Simulation summary

When AgAuF6 (space group P312) is calculated with DFT (r2SCAN) (remark: signs depend on the cell's orientation), the d14 coefficient is 11.8 pC/N and the d22 coefficient is -9.9 pC/N.
We ran r²SCAN+rVV10 on CuInSnSe4 (space group I-4, no. 82) (T = 300 K) and found that its a-axis lattice thermal conductivity is 3.5 W/m-K, its lattice thermal conductivity along the b axis is 3.5 W/m-K and its lattice thermal conductivity along the c axis is 4.8 W/m-K.